DFT results

CCHCHC adsorbed on the Ir (100) facet | rev-vdW-DF2 | shortest C–Ir bond length between adsorbate and surface: 1.99 Å | d<sub>max</sub>(C-C) within the adsorbate: 1.45 Å | C–H bond length in the adsorbate: 1.09 Å